{"compound": "YB12 (110)/ZnSiN2 (010)", "method": "r²SCAN+rVV10 with HSE06 band edges", "remark": "this method failed a lab check: a barrier's change between two metals on one substrate", "electron barrier [eV]": 2.14, "hole barrier [eV]": 2.74}
{"compound": "W3Sc/a-ZrO2", "method": "r2SCAN", "remark": "a learned potential made the glass; this method failed a lab check: effective work function on HfO₂", "effective work function [eV]": 3.683}